Calculated properties

Task: estimate the PBEsol+DMFT result for CoPdAg₂F₆ [P1̄, triclinic].
Answer: maximum long-time d-shell magnetic moment in the paramagnetic phase 2.890 μB and largest instantaneous d-shell moment m_inst 2.909 μB

Task: estimate the PBEsol+DMFT result for MoTa₃ [P4/nmm, tetragonal].
Answer: maximum long-time d-shell magnetic moment in the paramagnetic phase 0.127 μB and largest instantaneous d-shell moment m_inst 1.715 μB

Q: What does PBEsol+DMFT give for NiCo₅Mn₄ [P4/mmm, tetragonal]?
A: The maximum long-time d-shell magnetic moment in the paramagnetic phase is 3.276 μB and the largest instantaneous d-shell moment m_inst is 3.504 μB.

Q: What does PBEsol+DMFT give for Fe3Ni [R-3m]?
A: The maximum long-time d-shell magnetic moment in the paramagnetic phase is 2.061 μB and the largest instantaneous d-shell moment m_inst is 2.492 μB.

Task: estimate the PBEsol+DMFT result for a Pt substitutional on Ge in GaMnGe [P4/nmm, tetragonal] (1 of 8 replaced).
Answer: maximum long-time d-shell magnetic moment in the paramagnetic phase 2.072 μB and largest instantaneous d-shell moment m_inst 2.671 μB

Q: What does PBEsol+DMFT give for the (001) surface of NiPt [I41/amd] (5.7 Å film)?
A: The maximum long-time d-shell magnetic moment in the paramagnetic phase is 0.467 μB, the largest instantaneous d-shell moment m_inst is 1.074 μB and the quasi-particle mass in units of the bare band mass is 1.864.

Task: estimate the PBEsol+DMFT result for Al₃AgNi₂ [P4/mmm, tetragonal].
Answer: maximum long-time d-shell magnetic moment in the paramagnetic phase 0.025 μB, largest instantaneous d-shell moment m_inst 0.924 μB and quasi-particle mass in units of the bare band mass 1.100

Q: What does PBEsol+DMFT give for SnRh₃ [P6₃/mmc, hexagonal]?
A: The maximum long-time d-shell magnetic moment in the paramagnetic phase is 0.072 μB, the largest instantaneous d-shell moment m_inst is 1.238 μB and the quasi-particle mass in units of the bare band mass is 1.178.

Task: estimate the PBEsol+DMFT result for a neutral Cu-on-Cr antisite in A-site-ordered spinel Cr₄GaCuS₈ (28 atoms/cell) (remark: not the ground state).
Answer: maximum long-time d-shell magnetic moment in the paramagnetic phase 3.073 μB and largest instantaneous d-shell moment m_inst 3.294 μB

Q: What does PBEsol+DMFT give for a VNiO₄(001) slab [C2/m, monoclinic] (film thickness 6.0 Å)?
A: The maximum long-time d-shell magnetic moment in the paramagnetic phase is 1.054 μB and the largest instantaneous d-shell moment m_inst is 1.419 μB.

Task: estimate the PBEsol+DMFT result for an Au substitutional on Nb (12-fold site) in Nb₅Se₄ [I4/m, tetragonal] (1 of 15 replaced).
Answer: maximum long-time d-shell magnetic moment in the paramagnetic phase 0.139 μB and largest instantaneous d-shell moment m_inst 1.714 μB

Q: What does PBEsol+DMFT give for C40 vanadium disilicide [P6₄22, hexagonal]?
A: The maximum long-time d-shell magnetic moment in the paramagnetic phase is 0.229 μB, the largest instantaneous d-shell moment m_inst is 1.831 μB and the quasi-particle mass in units of the bare band mass is 1.217.

Task: estimate the PBEsol+DMFT result for a CuNiCo₂(100) slab [I4̄m2, tetragonal] (film thickness 3.5 Å).
Answer: maximum long-time d-shell magnetic moment in the paramagnetic phase 1.337 μB, largest instantaneous d-shell moment m_inst 1.756 μB and quasi-particle mass in units of the bare band mass 3.521

Q: What does PBEsol+DMFT give for MnPdLaGe₂ [I4̄m2, tetragonal]?
A: The maximum long-time d-shell magnetic moment in the paramagnetic phase is 3.328 μB and the largest instantaneous d-shell moment m_inst is 3.521 μB.

Task: estimate the PBEsol+DMFT result for AlMo [Fd3̄m, cubic].
Answer: maximum long-time d-shell magnetic moment in the paramagnetic phase 0.000 μB, largest instantaneous d-shell moment m_inst 1.725 μB and quasi-particle mass in units of the bare band mass 1.089

Task: estimate the PBEsol+DMFT result for VNb₂Ta₂N₅ [P6̄m2, hexagonal].
Answer: maximum long-time d-shell magnetic moment in the paramagnetic phase 0.068 μB and largest instantaneous d-shell moment m_inst 1.688 μB

Task: estimate the PBEsol+DMFT result for Ta5Nb2 [I4/mmm].
Answer: maximum long-time d-shell magnetic moment in the paramagnetic phase 0.132 μB, largest instantaneous d-shell moment m_inst 1.740 μB and quasi-particle mass in units of the bare band mass 1.035

Q: What does PBEsol+DMFT give for a neutral O vacancy (next to 1 Ag and 3 Ga) in GaCrAg₂O₄ [C2/m, monoclinic] (32 atoms/cell)?
A: The maximum long-time d-shell magnetic moment in the paramagnetic phase is 2.909 μB and the largest instantaneous d-shell moment m_inst is 3.056 μB.

Q: What does PBEsol+DMFT give for an Au₂NiSb₆(112̄0) slab [P3̄1m, trigonal] (film thickness 6.8 Å)?
A: The maximum long-time d-shell magnetic moment in the paramagnetic phase is 0.043 μB and the largest instantaneous d-shell moment m_inst is 0.963 μB.

Task: estimate the PBEsol+DMFT result for an InNbTi₂(110) slab [Fm3̄m, cubic] (film thickness 4.6 Å).
Answer: maximum long-time d-shell magnetic moment in the paramagnetic phase 0.270 μB, largest instantaneous d-shell moment m_inst 1.824 μB and quasi-particle mass in units of the bare band mass 1.227

Task: estimate the PBEsol+DMFT result for SnCuNiPd [Pmmm, orthorhombic].
Answer: maximum long-time d-shell magnetic moment in the paramagnetic phase 0.077 μB and largest instantaneous d-shell moment m_inst 0.966 μB

Task: estimate the PBEsol+DMFT result for an Al substitutional on Pt in Pt₄Co [C2/m, monoclinic] (1 of 24 replaced).
Answer: maximum long-time d-shell magnetic moment in the paramagnetic phase 1.638 μB and largest instantaneous d-shell moment m_inst 1.923 μB

Q: What does PBEsol+DMFT give for AlPtMn [P6₃/mmc, hexagonal]?
A: The maximum long-time d-shell magnetic moment in the paramagnetic phase is 3.475 μB and the largest instantaneous d-shell moment m_inst is 3.639 μB.

Task: estimate the PBEsol+DMFT result for the (110) surface of VHfTaC3 [I4mm] (4.4 Å film).
Answer: maximum long-time d-shell magnetic moment in the paramagnetic phase 0.213 μB, largest instantaneous d-shell moment m_inst 1.776 μB and quasi-particle mass in units of the bare band mass 1.144